Calculated properties

Task: estimate the PBE result for ZrWO5 (I4mm) (remark: doubtful).
Answer: hole effective mass (harmonic mean over directions) 1.602 mₑ

Q: What does r2SCAN+D4 give for zinc blende BSb?
A: The hole effective mass (harmonic mean over directions) is 0.196 mₑ.